{"compound": "VMgO₃", "space_group": "Cmcm", "system": "+0.8% isotropic strain within the (100) plane", "method": "vdW-DF2", "largest spin moment on one atom [μB]": 0.968}